Simulation summary

We ran r2SCAN on O-site N paired with Si-site C in α-quartz silicon(IV) oxide (charge -1, C1 symmetry, local vibrational mode: the 3rd highest of 4, in a phonon gap) (remark: the structure may be metastable in r2SCAN) and found that its modal KE fraction (O neighbour, 1.49 Å from defect C) is 0.41, its fraction of the mode's kinetic energy on a nearby Si atom is 0.25, its proportion of the vibrational mode's kinetic energy localised on the carbon of the defect is 0.10, its modal KE fraction (O neighbour, 1.46 Å from defect C) is 0.05, its proportion of the vibrational mode's kinetic energy localised on the nitrogen of the defect is 0.05 and its modal KE fraction (O neighbour, 1.45 Å from defect C) is 0.03. We ran r²SCAN + defect scattering theory on Y-site Cl in Al₂Y (Fd3̄m) (remark: not checked against measurements) and found that its residual resistivity per atomic percent in the dilute limit is 45.8 μΩ cm per at.%. We ran HSE06 on r²SCAN geometries on an O atom (bonded to 1 Ga and 2 Zn; to 2 Ga and 2 Zn without the defect; 3.31 Å from the defect) at interstitial H (charge +1; as a hydroxyl; nearest metals Ga at 2.4 Å, Ga at 2.6 Å, Zn at 2.6 Å, Zn at 2.6 Å and Zn at 2.6 Å) in amorphous Ga-Zn oxide (Ga:Zn = 1:1) (remark: such values missed their lab check; a learned potential made the glass; includes a lasting rearrangement of the glass) and found that its ¹⁷O quadrupolar coupling constant C_Q is 4.33 MHz. We ran HSE06 on r²SCAN+rVV10 geometries on Ca and Zr co-doped wurtzite GaN (16.7% and 16.7% of cation sites, respectively) (zero external stress, single Ga₃₂Ca₈Zr₈N₄₈ SQS cell, concerted ferroelectric switching via layered hexagonal geometry) (remark: not checked against measurements) and found that its polarization switching barrier is 244.5 meV per formula unit. We ran r²SCAN+rVV10 on α-PbO₂-structured TiO₂ with 2 Bi replacing Ti and 1 vacant O site for every 16 formula units (most stable arrangement identified, cell fully relaxed at 0 GPa) (remark: this method missed its lab check; the rutile cell can't hold a distortion that may lower it; the α-PbO2-type cell is partly reconstructed; these methods wrongly put other TiO2 phases below rutile; the α-PbO2-type cell's phonons weren't tested) and found that its energy difference ΔE relative to the rutile structure is -83.7 meV per formula unit. When CHCCHCO* → CCCHCO* + H* on Co(0001) is calculated with r²SCAN+rVV10//rev-vdW-DF2 (remark: the same calculation in rev-vdW-DF2 missed its lab check; its magnetic state may differ from rev-vdW-DF2's), the forward barrier E_a,fwd, referenced to the adsorbed reactant is 1.30 eV and the E_TS − E(gas-phase reactant) is -2.72 eV. When the gas-phase dissociative electron attachment e⁻ + AlEt2Cl → AlEt2⁻ + Cl is calculated with r²SCAN-D4//ωB97X-D3(BJ) (remark: not checked against measurements), the thermochemical reaction threshold ΔE(0 K) is 4.36 eV. We ran RPBE on diffusion of the Al vacancy along the Σ5 (310)[001] symmetric tilt grain boundary in θ-CuAl2 (remark: not checked against measurements) and found that its migration barrier along [001] is 0.31 eV, its migration barrier along [13̄0] is 1.19 eV, its lowest-direction migration energy relative to bulk is -0.21 eV and its migration barrier in the easiest direction minus the bulk's, plus the segregation energy is -0.98 eV. When a surface Al atom (bonded to 3 N, and to C of the adsorbate; 0.2 Å above the adsorbate-free surface's top heavy atom) beside reacted AlMe2Cl (split into CH3AlCl (on Al and N) and CH3 (on Al)) on bare AlN(10-10) (coverage 1.08 per nm²) is calculated with PBEsol ΔSCF on r²SCAN+rVV10 geometries (remark: its lab check passed, but had no case like this; its calibration, in a metal, may not carry over; other products may be lower), the binding energy E_b of the aluminum 2p3/2 level with respect to the vacuum level of the surface without adsorbates (calibrated to one measured line) is 77.54 eV. When Hf-site Mn in monoclinic hafnium(IV) oxide (charge 0, spin 3/2, about C1 symmetry, nucleus: Mn with 6 O at 1.84 to 2.16 Å, part of the defect and with the most spin) is calculated with HSE06, the spin density integrated over the atom's Voronoi cell is 3.101 electrons, the integrated s spin density inside the atomic PAW sphere is 0.019 electrons, the N_p↑ − N_p↓ in the atom's PAW sphere is 0.027 electrons and the d-projected spin magnetization within the atom's PAW sphere is 3.044 electrons. When the gas-phase dissociative electron attachment e⁻ + 4-MeOC6H4NH2 → C6H6N⁻ (SMILES Nc1cc[c]cc1) + OCH3 (parent molecule: 4-methoxyaniline) is calculated with B2GP-PLYP-D3(BJ)//ωB97X-D3(BJ) (remark: not checked against measurements), the thermochemical reaction threshold ΔE(0 K) is 3.32 eV. We ran r²SCAN + a Boltzmann size-effect model on D022 titanium trialuminide (I4/mmm) (J ∥ [010] on (100), single crystal, diffuse surfaces with p = 0, Strukturbericht D0_22) (remark: not checked against measurements; its bulk resistivity comes from a calculation that missed its lab check) and found that its resistivity of a 5 nm wide square wire at 295 K is 41.0 micro-ohm cm, its resistivity of a 10 nm wide square wire at 295 K is 25.3 micro-ohm cm and its resistivity of a 20 nm wide square wire at 295 K is 17.0 micro-ohm cm.